Computed values

[CCSD(T)//ωB97X-D3(BJ)] electron-induced heterolytic dissociation GeF₄(PH₃) → GeF₄⁻ + PH₃⁺ in the gas phase (remark: not checked against measurements): thermochemical threshold energy at 0 K = 8.58 eV
[HSE06] interstitial hydrogen near the interface between Si₂N₂O and Si(001), 1.3 Å into the Si from interface 2, bonded to 2 Si at charge +1, bonded to 1 Si at charge -1 (remark: one site in one model; this method missed its lab check): transition level above valence band of amorphous Si2N2O (0/-1) = 2.74 eV, transition level below conduction band of amorphous Si2N2O (0/-1) = 2.27 eV
[HSE06-D3(BJ)//r²SCAN+rVV10] clean (110) surface of GaSb, reaction AsH2C(CH3)3(g) → AsH2* + C(CH3)3* (dissociative adsorption; AsH2 goes to the Ga atom and C(CH3)3 to the Sb atom) at two bonded surface atoms (bare Ga and bare Sb), 1.58 nm² cell (remark: not checked against measurements): adsorption energy before reaction (negative if bound) = -1.25 eV, reaction energy (from the separated reactants to the product) = -1.29 eV
[rev-vdW-DF2] α-cristobalite SiO2(101) with 4.9 single silanols per nm², band of the antisymmetric Si-O stretch of O bonded to two Si (one mode per cell) at the reacting site after the step O-H* + SiMe3(NEt2) → O-SiMe2(NEt2)* + CH4, 1.6 nm² cell (remark: not checked against measurements; the product may have lower forms): infrared intensity (per cell, field normal to the surface) = 270 km/mol